Calculated properties

DFT-PBEsol gives AlSb (F-43m) (in tension along [110], other stresses relaxed) (remark: not checked against measurements) an engineering strain corresponding to the ideal tensile strength of 17.5 %.